Calculated properties

We ran HSE06 on interstitial Cu at the Σ13 (510)[001] symmetric tilt grain boundary in diamond-cubic Si (charge 0, one solute atom per 1.51 nm²) (remark: not checked against measurements) and found that its minimum segregation energy over all sites, relative to an interstitial site in bulk Si (negative if bound) is -0.46 eV.